Simulation summary

Within QSGW with the vertex, wurtzite AlAs (space group P63mc) is found to have a vertex-corrected QSGW band gap of 2.82 eV and a lowest direct QP bandgap (QSGW incl. vertex correction) of 2.97 eV. When AlAs (phase not stated) is measured, the band gap is 2.2 eV (at 0 or 4 K). When AlAs (zincblende, F-43m) is measured, the smallest direct gap is 3.14 eV (300 K, transmission).

Within QSGW with the vertex, K2ZnO2 (space group Ibam, No. 72) is found to have a vertex-corrected QSGW band gap of 5.54 eV and a lowest direct QP bandgap (QSGW incl. vertex correction) of 5.54 eV.